With PBEsol, we obtain for Ba2 Cu1 O3 (Immm, #71) a volume of 16.6 Å³ per atom.
With B3PW91, we obtain for Be1 Ca1 N4 Si2 (I-4, #82) a theoretical smallest direct gap of 5.036 eV.
With PBEsol, we obtain for V2WO8 (Cm) (remark: doubtful: two programs disagree under PBEsol) a theoretical band gap of 1.14 eV.
With optPBE-vdW, we obtain for Al4P3As (Amm2) a theoretical smallest direct gap of 1.603 eV.
Calculations on K3Ga3S3Te2Se (P31m) with rVV10 (remark: without LO-TO splitting) yield a top optical phonon of 278 cm⁻¹.
With r2SCAN, we obtain for FeCoAl2 (Fm-3m) (at 15 GPa) (remark: without LO-TO splitting) a top optical phonon of 418 cm⁻¹.
With SevenNet-0 (machine-learned potential), we obtain for ilmenite cadmium metastannate a lowest optical phonon at the zone centre (negative if imaginary) of 97.49 cm⁻¹.
With r2SCAN, we obtain for As3 Sc4 Te1 (Cmmm, #65) (remark: without LO-TO splitting) a top optical phonon of 280 cm⁻¹.
With HSE06, we obtain for SrCO3 (R3m) a lattice constant a of 5.138 Å, a lattice constant c of 8.619 Å, a density of 3.732 g/cm³, a mean distance to the nearest neighbour of 1.538 Å, a shortest distance from Sr to its first shell of neighbours of 2.555 Å and a longest distance from Sr to its first shell of neighbours of 2.747 Å. Experimentally, SrCO3 (strontianite, Pnma) has a density of 3.8 g/cm³.
Calculations on Ti4C3O (Cmmm) with r2SCAN yield an energy of formation of -1.55 eV per atom.
Calculations on VGa (Cmcm) with HSE06 yield a lowest optical phonon at the zone centre (negative if imaginary) of -94.17 cm⁻¹.
Calculations on W4NiGaC2 (P-6m2) with MACE-MPA-0 (machine-learned potential) yield a volume of 12.6 Å³ per atom.
With PBEsol+SOC, we obtain for YTiBr6 (R3) (remark: doubtful: it includes the strain energy of another functional's geometry) an energy of mixing from YBr3 and TiBr3 in the R-3 structure of 28.75 meV/atom.
Calculations on Cs2BaCd2Se4 (C2/m) (+2.4% uniaxial strain along [100]) with r2SCAN yield an energy relative to the unstrained cell of 2.473 meV/atom and a uniaxial stress, positive in tension of 0.902 GPa.
Calculations on Au1 Ni1 Ti2 (P4mm, #99) with PBEsol yield a density of states within about 0.2 eV of the Fermi level of 0.763 states/eV per atom, a mean Fermi velocity of 2.884 10⁵ m/s, a shear modulus (Hill average) of 65.80 GPa, a Young's modulus (Hill average) of 173.8 GPa, an elastic constant C11 of 209.7 GPa and an elastic constant C12 of 135.2 GPa.
Calculations on C1 F2 Sc2 (P-3m1, #164) with HSE06+D3(BJ) yield a volume of 12.0 Å³ per atom.
Calculations on C2 Mg1 N4 Zn1 (R-3m, #166) (1 + 1 superlattice) with rVV10 (remark: doubtful: it includes the strain energy of another functional's geometry) yield an energy of formation of -0.43 eV per atom.
With PBEsol, we obtain for Bi4 Mg1 O8 (P-1, #2) (+1% biaxial strain in the (001) plane) an energy relative to the unstrained cell of 1.529 meV/atom and a mean in-plane stress, positive in tension of 1.588 GPa.
With r2SCAN, we obtain for Ag1 Pt1 Ti1 (P4/nmm, #129) a volume of 16.3 Å³ per atom.
Calculations on Mg2AgInSe4 (I-42m) with PET-OMAD-S (machine-learned potential) yield an energy of formation of -0.78 eV per atom.
Calculations on cubic Mn2FeGa (-3% biaxial strain in the (001) plane, other dimensions held) with PBEsol (remark: doubtful) yield a theoretical band gap of 0.00 eV.
Calculations on Mg2Zn3HgO6 (C2) with HSE06 yield an energy of formation of -1.58 eV per atom.
Calculations on Ag1 F6 K2 Na1 (Fm-3m, #225) with SCAN (remark: doubtful: it includes the strain energy of another functional's geometry) yield an energy of formation of -2.31 eV per atom.
Calculations on Ni2Sn (P4/nmm) with SCAN+rVV10 yield a volume of 13.9 Å³ per atom.
With r2SCAN, we obtain for O4 Ta1 V1 (I4_1md, #109) an energy of formation of -2.94 eV per atom.
Calculations on AuAl4Si (P4/mmm) with SCAN+rVV10 yield an energy of formation of -0.29 eV per atom.
Calculations on Cd1 La1 Si1 (I4_1md, #109) with r2SCAN yield a volume of 25.2 Å³ per atom.
With PET-OMat-S (machine-learned potential), we obtain for Cd1 Cu2 Ge1 S2 Te2 (Fmm2, #42) a bulk modulus of 53 GPa.
With PET-OMat-S (machine-learned potential), we obtain for H1 I2 K1 (I4/mcm, #140) a shear modulus (Hill average) of 4.64 GPa, a Young's modulus (Hill average) of 11.89 GPa, an elastic constant C11 of 17.15 GPa, an elastic constant C12 of 11.62 GPa, an elastic constant C13 of 3.66 GPa and an elastic constant C33 of 12.81 GPa.
With r2SCAN+D3(BJ), we obtain for Al2 In3 N8 Sc3 (P2/m, #10) a static permittivity of 44.8.
Calculations on Ag3 Nb1 Se4 (P-43m, #215) with r2SCAN yield a lowest optical phonon at the zone centre (negative if imaginary) of 38.16 cm⁻¹, a mean lattice thermal conductivity at 300 K of 1.968 W/(m K) and a mean lattice thermal conductivity at 300 K with a single isotope of each element of 1.975 W/(m K).
With r2SCAN, we obtain for Ag2 As1 Au1 Se4 (I-4, #82) an energy of formation of -0.04 eV per atom.